First-principles data

Within mBEEF, Y₂MnS₄ (Fd-3m) is found to have a hole effective mass (harmonic mean over directions) of 0.587 m0 and a maximum local spin moment of 4.482 μB.

Within PBEsol, Sr₂SiGeH₁₂ (R-3m) (+1.2% biaxial strain in the (0001) plane) (remark: doubtful) is found to have a hole effective mass (harmonic mean over directions) of 0.577 m0.

Sr₄SnGeO₈ (Cmmm) was studied in r2SCAN (remark: doubtful), where its hole effective mass (harmonic mean over directions) equals 1.488 m0.

PbBiSbB₂O₇ (R3) (on the lattice of BaBiSbB2O7) was studied in PBEsol, where its hole effective mass (harmonic mean over directions) equals 0.659 m0.

Sr₂ZrTiO₆ (Fm-3m) was studied in r²SCAN+rVV10, where its hole effective mass (harmonic mean over directions) equals 1.207 m0.

monoclinic ZrO₂ (P2₁/c) (+2.25% shear strain between [100] and [010]) was studied in r2SCAN (remark: doubtful), where its hole effective mass (harmonic mean over directions) equals 2.590 m0.

Within WC, Ta₂MoO₈ (Cmm2) is found to have a hole effective mass (harmonic mean over directions) of 2.399 m0.

Within LDA, Hf2SSe3 (Pm) is found to have a hole effective mass (harmonic mean over directions) of 0.255 m0.

La₂Zr₂O₇ (C2/m) (-1.5% biaxial strain in the (001) plane) was studied in r2SCAN, where its hole effective mass (harmonic mean over directions) equals 1.638 m0, its strain energy per atom equals 4.236 meV/atom and its average in-plane normal stress (+ tensile, − compressive) equals -2.387 GPa.

Mg3Se2S (Pm) was studied in PBEsol (remark: doubtful), where its hole effective mass (harmonic mean over directions) equals 0.611 m0.

vacancy-ordered double perovskite Rb₂PtCl₆ (+1% biaxial strain in the (001) plane) was studied in r²SCAN+D3(BJ)-ATM (remark: doubtful), where its hole effective mass (harmonic mean over directions) equals 2.687 m0.

Within r2SCAN, HfTi₃O₈ (Immm) (+1.6% uniaxial strain along [100], other dimensions held) is found to have a hole effective mass (harmonic mean over directions) of 2.108 m0, a strain energy per atom of 4.305 meV/atom and a stress along the uniaxial loading direction (positive for tension) of 7.754 GPa.

Within r²SCAN+rVV10, C₂H₆Zn (P2₁/c) (at 6 GPa) is found to have a hole effective mass (harmonic mean over directions) of 1.409 m0.

Within HSE06, Ba₂ScBiO₆ (R-3) (remark: doubtful: two programs disagree under PBEsol) is found to have a hole effective mass (harmonic mean over directions) of 1.196 m0.

Within r2SCAN, Hg₂Be₃Se₃Te₂ (Cm) is found to have a hole effective mass (harmonic mean over directions) of 0.401 m0.

Within vdW-DF, NbF₅ (P4/n) (at 3 GPa) (remark: doubtful) is found to have a hole effective mass (harmonic mean over directions) of 7.001 m0.

HP1-SiS2 (P21/c) (+1.2% shear strain between [010] and [100]) was studied in rev-vdW-DF2, where its hole effective mass (harmonic mean over directions) equals 1.391 m0, its strain energy per atom equals 0.118 meV/atom and its shearing stress equals 0.147 GPa.

Li3BrI2 (Imm2) was studied in PBEsol (remark: doubtful), where its hole effective mass (harmonic mean over directions) equals 1.159 m0.

massicot (PbO) (at 2 GPa) was studied in rev-vdW-DF2, where its hole effective mass (harmonic mean over directions) equals 1.805 m0.

Within r2SCAN, C₁₂H₁₂S₄ (C2/m) (at 4.5 GPa) is found to have a hole effective mass (harmonic mean over directions) of 2.735 m0.

Within PBEsol, MnTiF₆ (Fm-3m) (-0.5% biaxial strain in the (111) plane) (remark: doubtful) is found to have a hole effective mass (harmonic mean over directions) of 1.386 m0.

Ca₂ScAgS₄ (P2/m) (+2.4% uniaxial strain along [100], other dimensions held) was studied in GLLB-SC, where its hole effective mass (harmonic mean over directions) equals 0.674 m0.

Within r2SCAN, MgYNO (Pca2₁) (on the lattice of MgLaNO) (remark: doubtful) is found to have a hole effective mass (harmonic mean over directions) of 0.852 m0.

C₇H₄I₂Se (P2₁/m) (on the lattice of C7H4Br2Se) was studied in rVV10 (remark: doubtful), where its hole effective mass (harmonic mean over directions) equals 1.134 m0.

Pb2LaNbO6 (C2/m) was studied in r2SCAN, where its hole effective mass (harmonic mean over directions) equals 0.879 m0, its isotropic shear modulus μ (Hill approximation) equals 39.65 GPa, its E_VRH equals 104.7 GPa, its Voigt-Reuss-Hill Poisson ratio ν_VRH equals 0.320 and its polycrystalline longitudinal elastic wave velocity vl equals 4.349 km s⁻¹.

CaIn2Te4 (I422) (-4.5% biaxial strain in the (001) plane, other dimensions held) was studied in PBEsol, where its hole effective mass (harmonic mean over directions) equals 0.367 m0, its strain energy per atom equals 32.12 meV/atom and its average in-plane normal stress (+ tensile, − compressive) equals -3.787 GPa.

Within HSE06+D3, C8H9FN2O3 (P-1) (remark: doubtful) is found to have a hole effective mass (harmonic mean over directions) of 2.676 m0.

Within PBEsol, ScNbO₄ (I4₁/amd) is found to have a hole effective mass (harmonic mean over directions) of 1.355 m0.

Within LDA, ScInTe₃ (Cmc2₁) is found to have a hole effective mass (harmonic mean over directions) of 0.395 m0.

K₂CdSiTe₄ (Fmm2) (+1.5% biaxial strain in the (010) plane) was studied in r²SCAN+rVV10, where its hole effective mass (harmonic mean over directions) equals 0.629 m0, its strain energy per atom equals 2.298 meV/atom and its average in-plane normal stress (+ tensile, − compressive) equals 0.736 GPa.

Within mBJ, SnGe₄SiN₈ (Pm) (+1.8% shear strain between [100] and [010]) (remark: doubtful) is found to have a hole effective mass (harmonic mean over directions) of 8.820 m0.

Within PBEsol, CaAlCuS₃ (Cmcm) (remark: doubtful) is found to have a hole effective mass (harmonic mean over directions) of 0.851 m0.